Calculations on the (100) facet of hafnium oxide (HfO2) (Pca21) (polar orthorhombic structure, axes b < c < a, 15.7 Å slab, cut between atomic planes 0.17 Å apart, with O outermost on both sides, reconstructed in a cell of 7.13 × 7.13 Å, on one of the slab's two faces, for the O atom 0.05 Å below the outermost atom) with DFT-r2SCAN (remark: may depend on the slab's thickness; not fully relaxed) yield a Bader charge of -1.28 e and a d_min(O-Hf) of 1.98 Å.
Calculations on the (0001) facet of IrAl3 intermetallic (P63/mmc) (Na3As prototype, 15.5 Å slab, stepped termination, a = 8.53 Å, b = 8.53 Å, γ = 60°, on one of the two slab faces, outermost Al) with DFT-r2SCAN (remark: r2SCAN probably overstates the clean faces' magnetism; may depend on the slab's thickness) yield a Bader charge (lower of 2 distinct values) of 0.71 e, a QTAIM charge (higher of the 2 different values it takes) of 1.36 e, a d_min(Al-Al), lower of 2 distinct values of 2.502 Å and a nearest-neighbor Al–Al bond length, maximum of 2 distinct values of 2.656 Å.